With ωB97X-D3(BJ), we obtain for the gas-phase ligand exchange CoCl2 + Al(N(CH3)2)3 → Co(N(CH3)2)Cl + Al(N(CH3)2)2Cl a length of the newly formed Co–N bond in the first product of 1.80 Å, a BO_Mayer(Co–N) of the new bond in product 1 of 1.05, a q_Hirshfeld(Co) in product 1 of 0.43 e, an Al-Cl distance (new bond, second product) of 2.10 Å, a MBO of the newly formed Al–Cl bond in product 2 of 1.13 and a Hirshfeld (stockholder) charge on the second product's Al atom of 0.57 e.
With ωB97X-D3(BJ), we obtain for the transition state of the gas-phase ligand exchange Co(Me-amd)2 + Al(CH3)3 → Co(Me-amd)(CH3) + Al(Me-amd)(CH3)2 (quartet path, step 1 of 2; Me-amd: N,N'-dimethylacetamidinate) a length of the Co–N bond that is cleaved in the reaction of 2.05 Å, a cobalt-nitrogen bond order from Mayer analysis for the bond that the reaction breaks of 0.69, a length of the Al–C bond that is cleaved in the reaction of 2.00 Å, an aluminum-carbon bond order from Mayer analysis for the bond that the reaction breaks of 0.95, a separation of the cobalt and carbon atoms between which the reaction forms a bond of 2.73 Å and a Mayer bond order of the Co–C bond formed in the reaction of 0.11.